DFT results

An isolated sheet of Pt3TeS4Se (R3, no. 146) (thickness 1 layer) was studied in r2SCAN+D3(BJ), where its cleavage energy equals 0.47 J m⁻².

the CoAg3Cu2(11-20) surface (P3m1, no. 156) (slab thickness = 6.8 Å) was studied in PBEsol, where its work function Φ equals 4.40 eV.

CaPd6Sn6 (C2/m) was studied in PBEsol, where its density of states within about 0.4 eV of the Fermi energy equals 0.422 states/eV per atom.

Within PBEsol, HfTiO4 (P2/c) (remark: doubtful: the cells may differ in a second way, such as a distortion that only some of them made, so their differences needn't come from the stated change) is found to have a hole effective mass (harmonic mean over directions) of 1.830 m_0.

Within HSE06, Be(Au) in A15 Ta3Au (site fraction 1/8) is found to have a substitutional energy of -0.10 eV.

Within r2SCAN-L, a neutral Zn vacancy (site 1 of 3) in MgZn3O4 (P21/m) (32-atom cell) is found to have a net spin magnetic moment per cell of 2 μB and a largest on-site spin moment of 0.176 μB.

Within PBEsol, S(Te) (4-fold site) in V4AgTe8 (I-4m2, no. 119) (site fraction 1/16) is found to have a substitutional energy of -0.44 eV.

Within PBEsol, perovskite RbCaH3 is found to have a ν (Hill average) of 0.192, a speed of sound (longitudinal, polycrystalline) of 4.689 km/s, a transverse elastic wave velocity in the polycrystal of 2.894 km/s and a Debye temperature from elastic constants of 363.6 K.

the FePt3(1 0 0) surface (I4/mmm, no. 139) (slab thickness = 3.9 Å) was studied in N12, where its work function Φ equals 4.97 eV.

Within HSE06, ZrCuGa (P-6m2, no. 187) is found to have a density of states within about 0.4 eV of the Fermi energy of 0.314 states/eV per atom.

Within TPSS, Ti substituting for Mn in zinc-blende MnN (F-43m) (1 in 16) (remark: doubtful: the cells may differ in a second way, such as a distortion that only some of them made, so their differences needn't come from the stated change) is found to have a density of states within about 0.4 eV of the Fermi energy of 0.571 states/eV per atom, a spin polarization near the Fermi level of -68.95 %, a net spin magnetic moment per cell of 16.98 μB and a largest on-site spin moment of 1.265 μB.

Vac(Se)^{0} (next to 1 Hf and 2 Zr) in a sheet of Hf2ZrS4Se2 (27-atom supercell) was studied in r2SCAN (remark: doubtful: the moment doesn't fit the electron count, so bands are partly filled on this k-mesh), where its calculated widest band gap in the vicinity of the Fermi level equals 1.354 eV and its calculated energy gap between occupied and unoccupied states equals 0.000 eV.